| Formula | Symmetry | Case | Functional | Remark | Isotropic hyperfine parameter a(⁶⁹Ga) [MHz] | Ga-69 dipolar hyperfine constant A_dip (A∥ = A_iso + 2A_dip) [MHz] |
|---|---|---|---|---|---|---|
| wurtzite gallium nitride | P6₃mc | F–vacancy defect pair (Fᵢ–v_Ga), charge -1, spin 1/2, about C1 symmetry, nucleus: Ga with 4 N at 1.93 to 1.95 Å, 1.93 Å from the atom with the most spin | PBEsol on HSE06 geometries | the isotropic part lacks core polarization | -71.2 | 2.93 |
| InGaZnO4 | P2/m | interstitial F, Ga and Zn ordered in rows, charge +2, spin 3/2, about Cs symmetry, nucleus: Ga with 5 O at 1.89 to 2.10 Å, 1.9 Å from the atom with the most spin | r2SCAN on HSE06 geometries | the isotropic part lacks core polarization; in a test radical the isotropic part was over 25% off the all-electron value | -31.0 | -0.71 |
| beta-Ga2O3 | C2/m | N on O's site next to N on O's site, charge +1, spin 1/2, on the O site with 3 Ga at a mean 1.87 Å and the O site with 3 Ga at a mean 1.87 Å, about C2h symmetry, nucleus: Ga with 4 O at 1.83 to 1.86 Å, 4.16 Å from the atom with the most spin, mean of 4 alike | HSE | this charge is never the stable one; the isotropic part lacks core polarization | -2.62 | 0.19 |